DFT results

1. ZrMoSeTe3 (P3m1), neutral Te vacancy (site 3 of 3), 24-atom cell: optB86b-vdW (remark: doubtful: the average over energy may be far from the value at the Fermi level itself, and can even change the other way) electronic DOS in a window of about ±0.4 eV centered on the Fermi energy 0.320 states/eV per atom
2. Zn₄STe₃ (Cm): GW (G₀W₀@PBE) calculated electronic band gap 1.32 eV
3. BeCd4Te5 (Imm2): GW (G₀W₀@r2SCAN) calculated maximum bandgap in the neighbourhood of the Fermi energy 1.822 eV, calculated energy gap between occupied and unoccupied states 1.822 eV
4. CaLa₂ZrO₆ (R-3), (11-20) surface plane, 11.9 Å thick layer: HSE06 E_vac − E_VBM 6.17 eV
5. RuPt (R-3m), (11-20) surface plane, 6.8 Å thick layer: r²SCAN surface formation energy 2.49 J/m²
6. Mg₂Ni₃B (R-3m), Au incorporated on the Ni sublattice (Au_Ni), on 1 of 12 sublattice sites: LDA (remark: doubtful: it includes the strain energy of another functional's geometry) substitutional energy 0.35 eV
7. Fe₂CoPd₃ (P4/mmm), (101) surface plane, 10.3 Å thick layer: r²SCAN spin polarization around the Fermi energy -65.28 %, maximum local spin moment 3.361 Bohr magnetons
8. MgLa₂YO (P4/mmm), S incorporated on the O sublattice (S_O), on 1 of 6 sublattice sites: SevenNet-l3i5 (machine-learned potential) substitutional energy 2.39 eV
9. Ge₈S₃SeTe₄ (Cm): PET-OMat-S (machine-learned potential) enthalpy of formation -0.14 eV atom⁻¹
10. Ru₂PtAl₃ (P4/mmm), (101) surface plane, 5.7 Å thick layer: HSE06 (remark: doubtful) work function φ 3.94 eV
11. Mn2As (F-43m): r²SCAN (remark: doubtful) enthalpy of formation 0.10 eV atom⁻¹
12. In₆AsSb₅ (P1), Cd incorporated on the In sublattice (Cd_In) (site 3 of 6), on 1 of 18 sublattice sites: LDA calculated energy gap between occupied and unoccupied states 0.000 eV
13. CdZnTe₂ (P3m1), neutral Zn interstitial (Znᵢ), 36-atom supercell: HSE06 calculated maximum bandgap in the neighbourhood of the Fermi energy 0.529 eV, calculated energy gap between occupied and unoccupied states 0.529 eV
14. chromium gallium carbide (Cr₂GaC) (R-3m), (11-20) surface plane, 7.1 Å thick layer: r²SCAN (remark: doubtful) work function φ 4.24 eV
15. Ir5AuZn6 (Immm), neutral Au-on-Ir antisite (site 1 of 3), 24-atom cell: PBEsol electronic DOS in a window of about ±0.4 eV centered on the Fermi energy 0.399 states/eV per atom
16. Sn3Si4C3 (Cm): HSE06 electronic DOS in a window of about ±0.4 eV centered on the Fermi energy 0.149 states/eV per atom
17. GdNi₂O₄ (I4₁/a), Co incorporated on the Ni sublattice (Co_Ni), on 1 of 8 sublattice sites: HISS net magnetic moment of the simulation cell (spin only) 33 Bohr magnetons, maximum local spin moment 6.941 Bohr magnetons
18. Y₆CoBr₁₀ (P-1), (010) surface plane, 8.0 Å thick layer: optB88-vdW (remark: doubtful: it includes the strain energy of another functional's geometry) surface formation energy 0.24 J/m²
19. RbLi₂AsCl₆ (R-3): MS-B86bl CBM effective mass 1.40 m_0
20. Mg₇InSn₂ (I4/mmm), (100) surface plane, 9.6 Å thick layer: r2SCAN+D3(BJ) surface formation energy 0.77 J/m²
21. Hf₅CrN₆ (P2/m), neutral Hf vacancy defect (Vac_Hf) (site 1 of 3), 24-atom supercell: PBEsol electronic DOS in a window of about ±0.4 eV centered on the Fermi energy 0.280 states/eV per atom, spin polarization around the Fermi energy -9.10 %, net magnetic moment of the simulation cell (spin only) 3.919 Bohr magnetons, maximum local spin moment 1.912 Bohr magnetons
22. Mn6AlGa (P4/mmm): WC electronic DOS in a window of about ±0.4 eV centered on the Fermi energy 1.333 states/eV per atom, spin polarization around the Fermi energy 15.65 %, maximum local spin moment 0.985 Bohr magnetons
23. MgCo₂P₂ (I4/mmm), Sr incorporated on the Mg sublattice (Sr_Mg), on 1 of 5 sublattice sites: r²SCAN electronic DOS in a window of about ±0.4 eV centered on the Fermi energy 0.387 states/eV per atom, spin polarization around the Fermi energy 22.19 %, net magnetic moment of the simulation cell (spin only) 6.05 Bohr magnetons, maximum local spin moment 0.668 Bohr magnetons
24. wurtzite-derived Mg₂PN₃, In incorporated on the P sublattice (In_P), on 1 of 8 sublattice sites: mBEEF (remark: doubtful: it includes the strain energy of another functional's geometry) substitutional energy 7.83 eV
25. Au₂AgZn (P4/mmm): r2SCAN+SOC electronic DOS in a window of about ±0.2 eV centered on the Fermi energy 0.272 states/eV per atom, average Fermi velocity 10.07 10⁵ m/s
26. m-lanthanum orthoniobate, Ir incorporated on the Nb sublattice (Ir_Nb), on 1 of 4 sublattice sites: r²SCAN net magnetic moment of the simulation cell (spin only) 2 Bohr magnetons
27. BaSr₃Zn₂ (P4mm): vdW-DF (remark: doubtful: it includes the strain energy of another functional's geometry) enthalpy of formation -0.14 eV atom⁻¹
28. Mg3V2O8 (Cmce), As substituting for Mg (site 1 of 2), 1 in 6: PBEsol substitutional energy 5.59 eV
29. VCuGa₂ (P4/mmm), neutral C interstitial (Cᵢ), 32-atom supercell: HISS electronic DOS in a window of about ±0.4 eV centered on the Fermi energy 0.189 states/eV per atom
30. HfPd₉Bi₂ (P4/mmm), neutral Pd vacancy defect (Vac_Pd) (site 4 of 4), pure-element reservoirs, 24-atom supercell: PBEsol formation energy E_f 1.61 eV
31. Zr₂MoGe₆ (C222), neutral Mo vacancy defect (Vac_Mo), pure-element reservoirs, 36-atom supercell: PBEsol formation energy E_f 2.62 eV
32. CrMn₃Te₈ (R-3m): HSE06 electronic DOS in a window of about ±0.4 eV centered on the Fermi energy 0.322 states/eV per atom, spin polarization around the Fermi energy 48.45 %, maximum local spin moment 4.008 Bohr magnetons